Cs3I2Cl3 (P4/mmm, tetragonal); r²SCAN; net magnetization: 0.00 μB/atom
BeReO3 (R-3c, rhombohedral); r²SCAN; ρ: 8.41 g/cm³; cohesive energy: 5.93 eV per atom